DFT results

Cd3SSeTe (No. 9), (010) surface, 11.3 Å slab by PET-OMat-S (machine-learned potential) -> specific surface energy 0.22 J m-2
Al6Cu2CoRh (No. 156), (11-20) surface, 8.1 Å slab by vdW-DF3-opt2 (remark: doubtful: it includes the strain energy of another functional's geometry) -> specific surface energy 1.66 J m-2
RhLaAsF (No. 129), (100) surface, 12.0 Å slab by AM05 (remark: doubtful: it includes the strain energy of another functional's geometry) -> specific surface energy 1.03 J m-2
GaFe2Mn (No. 225), (110) surface, 6.0 Å slab by DFT-HSE06 (remark: not the ground state; doubtful: it includes the strain energy of another functional's geometry) -> specific surface energy 1.08 J m-2